Computed values

When the Ge_B defect in RbBC₄N₄ (I4₁/a) (sublattice concentration 1/4) is calculated with BEEF-vdW (remark: doubtful: it includes the strain energy of another functional's geometry), the substitutional energy is 4.48 eV.